Formula, Case, Theory, Remark, "EB(F 1s) − EB(F 1s, F bonded to H in HF gas) [eV]"
hydroxyl-covered monoclinic HfO2(001) with a bridging OH density of 7.6 × 10¹⁴ cm⁻², "F atom (bonded to H, and to Hf of the surface; donating an H bond to O) of intact adsorbed HF, coverage 0.95 per nm²", PBEsol ΔSCF on r2SCAN+rVV10 geometries, "not checked against measurements; at best metastable, as a reacted form is lower", -3.12